First-principles data

Q: What does v2-sregTM give for Ga3LaZn in I-4m2?
A: The near-Fermi-level density of states (DOS, window half-width ≈ 0.2 eV) is 0.271 states/eV per atom.

Q: What does DFT (r2SCAN) give for Ag5CuNi4 in P4/mmm?
A: The near-Fermi-level density of states (DOS, window half-width ≈ 0.2 eV) is 0.892 states/eV per atom, the near-EF spin polarization is -62.17 % and the maximum atom-resolved spin moment is 0.469 Bohr magnetons.

Q: What does AM05 give for Al4Ru2TaTi in P4mm?
A: The near-Fermi-level density of states (DOS, window half-width ≈ 0.2 eV) is 0.683 states/eV per atom.

Q: What does DFT (PBEsol) give for Co2MnPdRu2 in P4mm (remark: not the ground state)?
A: The near-Fermi-level density of states (DOS, window half-width ≈ 0.2 eV) is 1.350 states/eV per atom, the near-EF spin polarization is -4.89 %, the maximum atom-resolved spin moment is 2.743 Bohr magnetons, the E_MAE (easy axis > 0) is -0.010 meV/atom, the magnetocrystalline anisotropy energy per unit volume (positive values favor an easy axis) is -0.125 MJ/m³ and the M_orb for the most magnetic atomic species is 0.017 Bohr magnetons.

Task: estimate the HSE12s result for InS in Pm-3m.
Answer: near-Fermi-level density of states (DOS, window half-width ≈ 0.2 eV) 0.220 states/eV per atom and mean carrier speed at the Fermi energy 12.05 10⁵ m/s

Q: What does DFT (r2SCAN) give for Y2Cu2Ga in Cmmm?
A: The near-Fermi-level density of states (DOS, window half-width ≈ 0.2 eV) is 0.590 states/eV per atom.

Q: What does DFT (r2SCAN) give for AgCu3Ge4Zr2 in C222 (at the lattice parameters of Zr2Cu3AgSi4)?
A: The near-Fermi-level density of states (DOS, window half-width ≈ 0.2 eV) is 0.258 states/eV per atom.

Q: What does AM05 give for ZrTaNb6 in Amm2 (+3.6% shear strain between [001] and [010])?
A: The near-Fermi-level density of states (DOS, window half-width ≈ 0.2 eV) is 1.519 states/eV per atom.